Simulation summary

formula & space group & system & experiment & functional & formation energy from the elements [eV per atom] \\
\hline
double perovskite Cs$_2$F$_6$InNa & - & - & - & r2SCAN+rVV10 & -3.07 \\
AcCl$_3$ (actinium(III) chloride) & P6$_3$/m, #176 & - & - & r2SCAN meta-GGA & -2.89 \\
LiOsMoO$_6$ (lithium osmium molybdenum oxide) & P1, #1 & - & - & r2SCAN meta-GGA & -1.61 \\
Ca$_2$PtRhO$_6$ (calcium platinum rhodium oxide) & P2$_1$/c, #14 & - & - & r2SCAN meta-GGA & -1.86 \\
V-phase AlSc$_2$Si$_2$ & - & - & - & DFT (PBE) & -0.71 \\
ZnBeS2 & I-42d & - & - & DFT (PBE) & -0.93 \\
BaPtCl$_6$ (barium hexachloroplatinate(IV)) & R-3, #148 & - & BaPtCl6 (phase not stated): formation enthalpy -1180 kJ/mol (single crystal, 298 K) & r2SCAN meta-GGA & -1.51 \\
L12 ScGa3 & Pm-3m & - & - & DFT (PBE) & -0.49 \\
KOH·2H$_2$O & P4/nmm, #129 & - & KOH(H2O)2 (phase not stated): formation enthalpy -251.2 kcal/mol (298.15 K) & r2SCAN+rVV10 & -1.25 \\
RhVO$_4$ (rhodium orthovanadate) & Pmmn, #59 & - & - & r2SCAN meta-GGA & -1.83 \\
Lu$_3$InSe$_6$ (lutetium indium selenide) & P2$_1$/m, #11 & - & - & r2SCAN+rVV10 & -1.69 \\
Hf$_2$Zr$_4$BeGa$_3$ intermetallic & Amm2, #38 & - & - & r2SCAN meta-GGA & -0.46 \\
Tl$_2$HgTe$_4$ (thallium mercury telluride) & I-42d, #122 & spin-paired calculation & - & r2SCAN+rVV10 & -0.16 \\
Y$_2$BiGaO$_6$ (yttrium bismuth gallium oxide) & Cmc2$_1$, #36 & - & - & r2SCAN meta-GGA & -2.77 \\
Ag$_2$La$_2$Ti$_3$O$_{10}$ (silver lanthanum titanium oxide) & I4/mmm, #139 & - & - & r2SCAN meta-GGA & -2.93 \\
AlVO$_3$ (aluminum vanadium oxide) & R-3, #148 & - & - & r2SCAN meta-GGA & -2.95 \\
Br$_2$Cl$_6$HfTh & C2, #5 & - & - & r2SCAN+rVV10 & -2.15 \\
Li2NiAlO4 & P-1 & - & - & r2SCAN+U & -2.28 \\
hexagonal dirubidium hexafluoromanganate & - & - & - & DFT (PBE) & -2.71 \\
FePO$_4$ (ferric orthophosphate) & C222, #21 & - & FePO4 (phase not stated): formation enthalpy -1297 kJ/mol & r2SCAN meta-GGA & -2.08 \\
Rb$_3$CuF$_5$ (rubidium copper fluoride) & I4/mcm, #140 & - & - & r2SCAN meta-GGA & -2.50 \\
KCuCoS$_2$ (potassium copper cobalt sulfide) & I-4m2, #119 & - & - & r2SCAN meta-GGA & -0.75 \\
Gd$_3$Mg intermetallic & I4/mmm, #139 & - & - & DFT (PBE) & 0.00 \\
TaNbSe$_4$ (tantalum niobium selenide) & P-6m2, #187 & - & - & r2SCAN+rVV10 & -0.97 \\